When interstitial Al in Al2Lu in Fd-3m is calculated with r2SCAN + defect scattering theory (remark: not checked against measurements; a host atom left its site as it relaxed), the residual resistivity per atomic percent in the dilute limit is 26.8 μΩ cm per at.%.
When gaseous Co(O)H (name: hydridooxocobalt) is calculated with ωB97X-D3(BJ), the harmonic vibrational frequency of mode 1 of 4 (ascending order) is 97 cm-1, the harmonic vibrational frequency of mode 2 of 4 (ascending order) is 105 cm-1, the harmonic vibrational frequency of mode 3 of 4 (ascending order) is 839 cm-1 and the harmonic vibrational frequency of mode 4 of 4 (ascending order) is 1801 cm-1.
When gaseous Fe(acac)2 (name: bis(acetylacetonato)iron) is calculated with ωB97M-V//ωB97X-D3(BJ), the Fe(3d) character of the hole left by vertical ionisation is 91 %, the C(2p) character of the hole left by vertical ionisation is 7 % and the root-mean-square radius of the orbital emptied on vertical ionisation is 1.2 Å.
We ran RPBE//rev-vdW-DF2 on Si2H6 on the silicon-terminated PtSi(011) surface, Miller index referred to axes b < a < c (remark: the same calculation in rev-vdW-DF2 missed its lab check) and found that its adsorption energy E_ads (negative = bound) is 0.22 eV and its formation energy ΔEf with respect to gaseous SiH4 and H2 is 0.34 eV.
When the gas-phase reaction ZnMe(OEt) → ZnMe(OH) + C2H4 is calculated with transition-state theory on PBE0-D3(BJ) (remark: not checked against measurements), the log10 of the first-order rate coefficient at the high-pressure limit, in s⁻¹, at 200 °C is -14.1, the log10 of the first-order rate coefficient at the high-pressure limit, in s⁻¹, at 300 °C is -9.3 and the log10 of the first-order rate coefficient at the high-pressure limit, in s⁻¹, at 400 °C is -5.8.
We ran r2SCAN on the S-doped Σ17(410)[001] symmetric tilt grain boundary in fcc Cu (Cu-site substitution at the site of greatest compression, GB area per solute 0.79 nm²) (remark: this method missed its lab check) and found that its energy of the segregated solute minus that of the solute on a substitutional site in bulk Cu is -0.76 eV.
We ran r2SCAN on Co on Al's site in zinc-blende AlAs in F-43m (in its lowest form at each charge) (remark: not checked against measurements) and found that its triply degenerate eigenvalue of the elastic dipole tensor (q = -1, EF = Ev, > 0 for dilatation of the crystal) is -1.1 eV.
When an Al(Zn)-V(Zn) pair in ZnO (charge 0, spin 1/2, about C1 symmetry, nucleus: Al with 4 O at 1.73 to 1.80 Å, part of the defect, 5.26 Å from the atom with the most spin) is calculated with HSE06 (remark: the isotropic part lacks core polarization), the smallest-magnitude principal value of the ²⁷Al hyperfine tensor is 0.10 MHz, the intermediate-magnitude principal value of the ²⁷Al hyperfine tensor is -0.29 MHz and the aluminum-27 A-tensor principal value with the largest magnitude is -0.32 MHz.
When a substrate-free ZrO2 film 5 cation layers thick, cut parallel to the (011) plane of the non-polar Pbcn crystal (hkl relative to a 5.0 Å × 5.6 Å × 5.2 Å cell, unpassivated) is calculated with LDA on r2SCAN+rVV10 geometries (remark: not checked against measurements; the Pbcn crystal isn't quite a minimum; it may have no barrier to the lower form; only metastable), the specific surface energy (mean of both faces) is 1.84 J/m^2, the energy with respect to the bulk monoclinic (P21/c) phase is 1081.0 meV per cation and the size of the vacuum-level shift from one face to the other is 0.00 eV.
When Pt_2 on clean Ge(100)-p(2×2) with buckled dimers (lowest-energy configuration found, surface reaction allowed) is calculated with PBEsol (remark: the same calculation in r2SCAN+rVV10 missed its lab check; may include a change of the surface itself; it reacts with the surface, and a lower structure may well be missing; the program warned about an electronic state), the binding energy per atom relative to free atoms (positive = bound) is 6.27 eV.
We ran r2SCAN+rVV10 on SiMeCl3 adsorbed on bare anatase TiO2(101) (adsorbed without dissociation, 0.86/nm²) (remark: at best metastable, as a reacted form is lower in r2SCAN+rVV10) and found that its Bader net charge on the adsorbed molecule or its fragments is 0.05 e and its VL shift upon adsorption is -0.41 eV.
When the gas-phase reaction e + TaOBr2 → TaBr2 + O⁺ + 2e is calculated with PBE0-D3(BJ)//ωB97X-D3(BJ) (remark: not checked against measurements; a ground state's spin is unsure), the thermodynamic threshold (T = 0 K) is 21.75 eV.